| formula | space group | system | theory | remark | result |
|---|---|---|---|---|---|
| AuCu3-type ScPd₃ | - | Pd_{Sc}× defect, 32-atom supercell | DFT (PBEsol) | - | average outward breathing displacement of the defect's nearest neighbours -0.022 Å; maximum host-atom displacement 0.022 Å |
| ordered Ba₁.₅Sr₀.₅ZrSnO₆ | #107 | - | DFT (PBEsol) | doubtful: the cell and its end members may not have kept one structure | excess enthalpy over a mechanical mixture of P4/mmm Ba₂ZrSnO₆ and P4/mmm Sr₂ZrSnO₆ 0.391 meV per atom |
| tantalum gold sulfide (Ta₅AuS) | #216 | P_{S} defect, 1 out of 4 | DFT (PBE) | - | a-axis lattice constant 12.62 Å; average distance from the dopant site to its 6 nearest neighbors 2.490 Å; ΔV/V (per-atom volumes) 0.235 % |
| Y2ScAl3N6 | C2/m | - | PET-MAD-S 1.6 (machine-learned potential) | - | formation enthalpy -1.6 eV atom⁻¹ |
| Hf3ZrO8 | P-42m | Sc substituting for Hf (site 2 of 2), 1 in 6 | DFT (PBEsol) | doubtful | total spin moment per cell 0.226 μB; max. atomic spin moment m_s 0.015 μB |
| TiTa | Cmmm | (010) surface, 18.6 Å film | DFT (PBEsol) | doubtful: it includes the strain energy of another functional's geometry | γ_surf 2.2 J m-2 |
| RuNiGe2 | P4/mmm | (110) surface, 4.3 Å film | PET-OMat-S (machine-learned potential) | - | γ_surf 0.8 J m-2 |
| ordered Rb₀.₂₅Na₀.₇₅F | #221 | - | DFT (PBEsol) | doubtful: the cell and its end members may not have kept one structure | excess enthalpy over a mechanical mixture of Fm3̄m NaF and Fm3̄m RbF 138.2 meV per atom |
| ordered Ge₀.₅Si₀.₅O₂ | #47 | - | DFT (PBEsol) | - | a-axis lattice constant 2.782 Å; unit-cell parameter b 6.102 Å; unit cell dimension c 6.117 Å |
| ordered GaAs₀.₇₅P₀.₂₅ | #8 | V_{Ga}× defect (site 2 of 4), 32-atom supercell | DFT (PBEsol) | - | average outward breathing displacement of the defect's nearest neighbours -0.221 Å; maximum host-atom displacement 0.244 Å |
| ordered Hg₀.₄Mg₀.₆S₀.₈Se₀.₂(112̄0) surface | #160 | 4.1-Å-thick slab | DFT (PBEsol) | - | mean nearest-neighbour (NN) spacing 2.413 Å; separation of the film's two opposite outermost atomic planes 3.024 Å; shortest interatomic distance 2.366 Å |
| hafnium platinum silicide (HfPtSi) | #62 | Al_{Si} defect, 1 out of 8 | DFT (PBE) | - | a-axis lattice constant 6.604 Å; unit-cell parameter b 3.914 Å; unit cell dimension c 7.589 Å; average distance from the dopant site to its 9 nearest neighbors 2.694 Å; ΔV/V (per-atom volumes) 0.735 % |
| ordered WS₀.₅Se₁.₅ | #156 | Liᵢ× defect, 24-atom supercell | DFT (PBEsol) | - | calculated largest eigenvalue gap in the neighborhood of the Fermi level 0.805 eV; calculated gap between the highest occupied and lowest unoccupied levels 0.000 eV |
| lithium gallium aluminum oxide (Li₃Ga₂AlO₆) | #12 | (100) facet, 4.3-Å-thick slab | HSE06@PBE | - | electron affinity 2.3 eV |
| V₂CO(112̄0) surface | #166 | 4.4-Å-thick slab | DFT (PBE) | - | DOS near E_F (about ±0.2 eV) 0.846 states/eV per atom |
| stishovite (SiO2) | P42/mnm | neutral O interstitial, 48-atom cell, O-rich | rev-vdW-DF2 | doubtful: it includes the strain energy of another functional's geometry | energy of formation 5.5 eV |
| Ga4TeSe3 | P3m1 | Cl substituting for Se (site 2 of 3), 3.7% Cl | PBE+D3(BJ) | - | calculated largest eigenvalue gap in the neighborhood of the Fermi level 0.347 eV; calculated gap between the highest occupied and lowest unoccupied levels 0.000 eV |
| Al₃As₂Sb | #156 | V_{Al}× defect (site 3 of 6), 48-atom supercell, referenced to the pure elements | PBE+D3(BJ) | doubtful: it includes the strain energy of another functional's geometry | energy of formation 3.0 eV |
| PdPtSTe | #160 | 2D slab, 3 monolayers | r2SCAN+D3(BJ) | - | DOS near E_F (about ±0.2 eV) 0.530 states/eV per atom |
| hafnium zirconium sulfide (HfZr₂S₆) | #164 | (101̄0) facet, 8.1-Å-thick slab | HSE06 hybrid DFT | - | calculated direct band gap 2.091 eV |
| gallium aluminum antimonide (GaAl₂Sb₃) | #156 | (112̄0) facet, 8.8-Å-thick slab | DFT-LDA | - | ionization potential (IP) 4.8 eV |
| ZrSnS4 | P-3m1 | Ti substituting for Zr, 1 in 4 | rVV10 | - | ΔE_sub 1.0 eV |
| ZrPI | #156 | 2D slab, 1-layer slab | r2SCAN+rVV10 | - | reciprocal of the direction-averaged inverse hole effective mass 0.377 m0 |
| strontium hafnium selenide (SrHfSe₆) | - | 2D slab | MS2 | doubtful | work function 5.8 eV |